{"compound": "gaseous CH2F", "system": "name: fluoromethyl radical", "method": "ωB97X-D3(BJ)", "zero-point energy correction [eV]": 0.674}
{"compound": "amorphous In-Zn oxide (In:Zn = 1:1)", "system": "90 O atoms, defect-free, quenched sample 1", "method": "r2SCAN with semicore states", "remark": "such values missed their lab check; a learned potential made the glass", "mean absolute ¹⁷O quadrupolar coupling constant C_Q over all sites [MHz]": 2.56, "average magnitude of C_Q(¹⁷O) for the 18 O atoms bonded to 3 metals [MHz]": 4.28, "average magnitude of C_Q(¹⁷O) for the 71 O atoms bonded to 4 metals [MHz]": 2.14}
{"compound": "In-doped wurtzite AlN with In on 33.3% of cation sites", "system": "(0001) epitaxial film, 0% biaxial strain, alloy modeled by one Al₃₂In₁₆N₄₈ SQS, polarization reversal of 48 formula units along the lowest path found without constraints", "method": "HSE06 on r2SCAN+rVV10 geometries", "remark": "not checked against measurements", "polarisation switching barrier [meV per formula unit]": 87.7}
{"compound": "Lu-Os compound Lu₃Os", "space_group": "Pnma", "system": "r2SCAN cell and atomic positions, with b > a > c", "method": "GGA-PBEsol", "(ρ₀λ)_a, constant mean free path [×10⁻¹⁶ Ω m²]": 34.4, "resistivity–mean free path product for transport along b, constant-λ approximation [×10⁻¹⁶ Ω m²]": 30.7, "product of bulk resistivity and electron mean free path for current along c, with constant mean free path [×10⁻¹⁶ Ω m²]": 32.6, "ρ×λ figure of merit (constant mean free path, from the isotropic average of the conductivity tensor) [×10⁻¹⁶ Ω m²]": 32.5}
{"compound": "4-cation-layer rutile (P42/mnm) SnO₂(101) slab in vacuum", "system": "pristine surface", "method": "r2SCAN+rVV10", "remark": "not checked against measurements; the k-mesh can miss a band edge", "electron affinity (EA) based on the bulk conduction band edge, averaged over the top and bottom surfaces [eV]": 6.11}
{"compound": "amorphous In-Ga-Zn-O (In:Ga:Zn = 5:1:6)", "system": "O atom (neighbours Zn at 1.94 Å (which has 4 O), Zn at 2.01 Å (5 O), Zn at 2.04 Å (4 O), In at 2.05 Å (4 O)), defect-free, melt-quenched sample 4", "method": "HSE06 ΔSCF on r2SCAN geometries", "remark": "not checked against measurements; a learned potential made the glass", "EB(O 1s) − ⟨EB(O 1s, defect-free film)⟩ [eV]": 0.27}
{"compound": "amorphous In-Ga-Zn-O (In:Ga:Zn = 1:1:4)", "system": "In atom (bonded to 6 O; 3.34 Å from the defect) at interstitial H (charge -1; as H on metal; nearest metals Zn at 1.6 Å, Zn at 1.8 Å, In at 2.9 Å, Zn at 3.0 Å and In at 3.3 Å)", "method": "r²SCAN", "remark": "not checked against measurements; a learned potential made the glass; usually not the lowest form at this charge; without the cell's charged background, about 0.2 eV higher per unit of positive charge; with the core hole its sign may differ", "In 1s BE shift (initial state only) vs. mean In BE of the defect-free film [eV]": 0.19, "In 1s binding energy shift without final-state effects, relative to the same atom in the absence of the defect [eV]": -0.12}
{"compound": "amorphous InGaZnO₄ with a low mass density of 5.53 g cm⁻³", "system": "O atom (neighbours Ga at 1.86 Å (which has 4 O), Zn at 1.93 Å (4 O), In at 2.05 Å (5 O)), defect-free, melt-quenched sample 3", "method": "HSE06 ΔSCF on r2SCAN geometries", "remark": "not checked against measurements; a learned potential made the glass", "EB(O 1s) − ⟨EB(O 1s, defect-free film)⟩ [eV]": -0.14}
{"compound": "the gas-phase silylation SiH2Cl2 + SiH4 → SiH3SiH2Cl + HCl", "method": "r2SCAN-D4//ωB97X-D3(BJ)", "remark": "not checked against measurements", "ΔH of reaction at 298 K [kJ mol⁻¹]": 95.7}
{"compound": "Al-terminated θ-CuAl2(110) with 4.3 O atoms per nm², deposited at random and annealed", "system": "mean of 2 samples, cut with its top layer 1.35 Å above the next (Al) layer, termination variant 1, 163 Å² surface cell", "method": "r²SCAN", "remark": "not checked against measurements", "k∥-conserving fraction of electron reflection": 0.40, "R_inter (fraction of electrons reflected into another band)": 0.40}
{"compound": "bulk Ga₂O₃ crystal", "space_group": "C2/m", "system": "etch reaction 1/2 Ga2O3(s) + 3 Htfac(g) → Ga(tfac)3(g) + 1.5 H2O(g) (tfac = trifluoroacetylacetonate)", "method": "r2SCAN+rVV10", "overall reaction energy, normalized per atom removed [eV]": -0.21}
{"compound": "elementary step cyclo[CCH₂CCHCHCHCHCH]* → cyclo[CCCH₂CCHCHCHCH]* + H* over Si-terminated PtSi(011) (lattice parameters b < a < c)", "method": "harmonic transition-state theory on optB88-vdW//rev-vdW-DF2", "remark": "the same calculation in rev-vdW-DF2 missed its lab check on barriers", "base-10 logarithm of the forward reaction rate constant in s⁻¹ at 200 °C": 1.0, "base-10 logarithm of the forward reaction rate constant in s⁻¹ at 300 °C": 3.1, "base-10 logarithm of the forward reaction rate constant in s⁻¹ at 400 °C": 4.6, "log10 of the site-normalized backward rate constant in s⁻¹ at unit coverages, 300 °C": 6.8}
{"compound": "gas-phase reaction Rh(allyl)(C2H4)2 + H2 → RhH(C2H4)2 + propene", "method": "ωB97M(2)//PBE0-D3(BJ)", "remark": "not checked against measurements; the saddle lies below the separated products; oxidative addition wasn't searched", "one-step barrier height in enthalpy at 298 K with respect to the free reactants [kJ mol⁻¹]": 43.3}
{"compound": "HfO₂ in the antipolar Pbca structure with a cation-site Si doping level of 6.25%", "system": "lattice-matched to the polar phase's (001) plane under +3% biaxial strain, own minimum-energy orientation, cation disorder from a single Hf₃₀Si₂O₆₄ SQS", "method": "r2SCAN+rVV10", "remark": "not checked against measurements", "smallest pseudocubic lattice constant [Å]": 4.866, "pseudocubic lattice parameter bpc, with apc ≤ bpc ≤ cpc [Å]": 5.137, "largest of the three pseudocubic cell lengths [Å]": 5.428}
{"compound": "(100) slab in vacuum with 6 cation layers cleaved from bulk θ-Al₂O₃ (space group C2/m)", "system": "hkl for a 11.8 × 2.9 × 5.6 Å cell, ε_biax = +2%, bare", "method": "HSE06 on r2SCAN+rVV10 geometries", "remark": "this method missed its lab check; the k-mesh can miss a band edge", "ionisation energy I from bulk Ev (mean of top and bottom faces) [eV]": 7.72}
{"compound": "gas-phase dissociative ionization e⁻ + BF3(SMe2) → BF3⁺ + Me2S + 2 e⁻", "method": "ωB97M-V//ωB97X-D3(BJ)", "remark": "not checked against measurements; unsure, as CCSD(T) disagrees", "thermochemical onset at 0 K [eV]": 15.63}
{"compound": "4H-SiC(0001), otherwise H-terminated", "system": "reaction C2H2(g) → C2H2* (addition to dangling bonds; one C atom bonds to the bare site) at a bare Si atom, neighbouring Si site occupied by H, cell area 0.98 nm²", "method": "transition-state theory on RPBE//r2SCAN+rVV10", "remark": "r2SCAN+rVV10 missed its lab check on barriers", "log10 r (r in s⁻¹ per free site), from the gas phase at 1 Torr and 1100 °C": 3.0, "log10 r (r in s⁻¹ per free site), from the gas phase at 1 Torr and 1350 °C": 3.2, "log10 r (r in s⁻¹ per free site), from the gas phase at 1 Torr and 1600 °C": 3.4}
{"compound": "reaction RhF6* + Si* → RhF5* + SiF* on Si-terminated MnP-type RhSi(011) (axes b < a < c)", "method": "RPBE//rev-vdW-DF2", "remark": "this method puts whole depositions too far uphill", "ΔE of reaction with adsorbates at infinite separation [eV]": -2.11}
{"compound": "the gas-phase ion-pair formation e⁻ + IrMeF → IrF⁻ + CH3⁺ + e⁻", "method": "ωB97M-V//ωB97X-D3(BJ)", "remark": "not checked against measurements; a ground state's spin is unsure", "thermochemical onset at 0 K [eV]": 10.88}
{"compound": "CrB-type NbB", "space_group": "Cmcm", "system": "axes c < a < b", "method": "PBEsol + Boltzmann transport with electron-phonon scattering", "remark": "the same calculation in r2SCAN missed its lab check on Hall coefficients for a constant mean free path", "ordinary RH (B ∥ a, B → 0, 295 K) [×10⁻¹⁰ m³/C]": -4.64, "ordinary RH at 295 K (H ∥ b, low-field limit, negative if electron-like) [×10⁻¹⁰ m³/C]": -2.60, "weak-field ordinary Hall constant at 295 K for a c-axis field (positive if hole-like) [×10⁻¹⁰ m³/C]": -7.18, "direction-averaged ordinary low-field Hall coefficient RH at 295 K (negative for electrons) [×10⁻¹⁰ m³/C]": -4.81, "lattice-scattering-limited Hall mobility at 295 K based on averages over directions [cm²/(V s)]": 55}
{"compound": "F/Si(110) at a coverage of one F on every top-layer Si atom", "system": "etch step (*Si)SiF3 → *SiF + SiF2(g) (SiF2 leaving; once the site has reacted with 2 F2), in-plane cell area of 1.25 nm²", "method": "r2SCAN+rVV10", "remark": "so low a frequency is only rough", "lower bound for the imaginary wavenumber at the transition state [1/cm]": 169}
{"compound": "Hf₀.₅Zr₀.₅O₂ in the antipolar Pbca structure with a cation-site Ti doping level of 25%", "system": "stress-free, Hf₁₂Zr₁₂Ti₈O₆₄ SQS supercell, one configuration", "method": "DFT-LDA", "remark": "not checked against measurements", "energy relative to the polar orthorhombic Pca2_1 phase [meV per formula unit]": -10.3}
{"compound": "a shorted capacitor of tetragonal (P4mm) BaTiO3 (001) between RuO2-ended SrRuO3(001) electrodes", "system": "17 cation planes thick, ending in BaO, at -1% biaxial strain, cubic perovskite SrRuO3 strained to fit the film, abrupt single-domain model", "method": "r2SCAN+rVV10", "remark": "not checked against measurements; a band edge is near the Fermi level in r2SCAN+rVV10, so carriers may spill into the film", "polarization perpendicular to the film for the geometry of its central layers, taken at zero electric field [μC cm⁻²]": 28.0}
{"compound": "substitutional platinum on an titanium site in a-TiN", "system": "arithmetic mean over sites", "method": "PBEsol on r2SCAN geometries", "remark": "not checked against measurements; a learned potential made the glass", "substitution energy with bulk Pt and bulk Ti as reference states [eV]": 3.50}